First-principles data

## Al3NP2 (space group P3m1), neutral N vacancy (4-fold site), 36-atom cell
rSCAN results
remark: doubtful: the moment doesn't fit the electron count, so bands are partly filled on this k-mesh
net spin magnetisation per cell: 0.875 Bohr magnetons
largest local magnetic moment (spin contribution): 0.047 Bohr magnetons

## Na2H4AlO4Cl (space group P4/nmm, no. 129), N substitutional on O (N_O), site fraction 1/16
MS1 results
net spin magnetisation per cell: 1 Bohr magnetons
largest local magnetic moment (spin contribution): 0.591 Bohr magnetons

## strontium aluminum phosphide (SrAl2P2) (space group P63/mmc, no. 194), Si substitutional on Al (Si_Al), site fraction 1/12
PBEsol results
remark: doubtful
net spin magnetisation per cell: 0.250 Bohr magnetons
largest local magnetic moment (spin contribution): 0.018 Bohr magnetons

## ScSbO4 (space group C2/c), neutral Sb vacancy, 24-atom cell
AM05 results
net spin magnetisation per cell: 5 Bohr magnetons
largest local magnetic moment (spin contribution): 1.132 Bohr magnetons

## B20 RuSi, Co substitutional on Ru (Co_Ru), site fraction 1/16
r2SCAN results
net spin magnetisation per cell: 1.068 Bohr magnetons
largest local magnetic moment (spin contribution): 1.195 Bohr magnetons

## potassium sodium lead bromide (KNaPb2Br6) (space group R3, no. 146), Al substitutional on Pb (Al_Pb) (site 1 of 2), site fraction 1/6
r2SCAN results
net spin magnetisation per cell: 1 Bohr magnetons
largest local magnetic moment (spin contribution): 0.376 Bohr magnetons

## gillardite (H6Cu3NiO6Cl2), neutral Ni self-interstitial (Ni_i), supercell of 36 atoms
PBEsol results
remark: doubtful: the cells may be in different spin or electronic states, so their differences needn't come from the stated change
net spin magnetisation per cell: 5.974 Bohr magnetons

## K4ThO4 (space group C2/m), neutral K vacancy (5-fold site), 27-atom cell
PBEsol results
net spin magnetisation per cell: 1 Bohr magnetons
largest local magnetic moment (spin contribution): 0.150 Bohr magnetons

## Mo2SSe2Te (space group P-6m2, no. 187), neutral Mo on the Se site (Mo_Se) (site 1 of 2), supercell of 36 atoms
r2SCAN+rVV10 results
remark: doubtful: the moment doesn't fit the electron count, so bands are partly filled on this k-mesh
net spin magnetisation per cell: 1.375 Bohr magnetons
largest local magnetic moment (spin contribution): 1.039 Bohr magnetons

## Al3Ga3PSb5 (space group Pmm2, no. 25), Sn substitutional on Sb (Sn_Sb) (site 4 of 5), site fraction 1/10
PBEsol results
remark: doubtful
net spin magnetisation per cell: 0.105 Bohr magnetons
largest local magnetic moment (spin contribution): 0.015 Bohr magnetons

## manganese bismuth telluride (MnBi2Te4) (space group P-1, no. 2), neutral vacancy on the Mn sublattice (V_Mn) (site 2 of 2), supercell of 28 atoms
PBEsol results
remark: not the ground state
net spin magnetisation per cell: 13 Bohr magnetons
largest local magnetic moment (spin contribution): 4.042 Bohr magnetons

## HfCaSiO5 (space group C2/c, no. 15), Lu substitutional on Ca (Lu_Ca), 25% Lu substitution
HSE06 results
remark: doubtful
net spin magnetisation per cell: 0.250 Bohr magnetons
largest local magnetic moment (spin contribution): 0.063 Bohr magnetons